DFT results

Sc$_2$C$_3$N$_6$ in C2/m; DFT (PBEsol); formation energy: -0.73 eV/atom
barium iron carbide BaFe$_2$C$_2$ in I4/mmm; r2SCAN meta-GGA; lattice constant a: 3.503 Å; lattice constant c: 11.24 Å; density: 6.575 g/cm³; mean distance to the nearest neighbour: 2.167 Å